DFT results

α-cristobalite SiO2(101) with a single-silanol density of 4.9 nm⁻², band of the Si-O stretch of O bonded to C and Si (mixed with the symmetric Si-C stretch of CH3 bonded to Si; one mode per cell) at the reacting site after the step O-H* + SiMe3(OEt) → O-SiMe2(OEt)* + CH4, 1.6 nm² cell by PBEsol (remark: such values missed their lab check in r2SCAN+rVV10; the product may have lower forms) -> harmonic wavenumber 720 cm-1